Computed values

According to optB88-vdW, SrVF6 [R-3m, no. 166] (spins alternating (10-11) planes) has a maximum local spin moment of 0.904 μB.